Calculated properties

orthorhombic InPd3 (space group Pmmn, No. 59) by r2SCAN → density ρ 11.27 g/cm3, average nearest-neighbour interatomic distance 2.783 Å, unit-cell parameter a 4.614 Å, b lattice parameter 5.811 Å, unit-cell parameter c 4.772 Å, mean bond length between the In site and its 12 nearest neighbours 2.833 Å